Computed values

With EAM (force field), we obtain for AlMg₃ in I4/mmm, No. 139 a mean atomic volume of 21 A^3/atom.
Calculations on Fe₃Mo in Pm3̄m, No. 221 with r²SCAN (remark: doubtful) yield a mean atomic volume of 12 A^3/atom.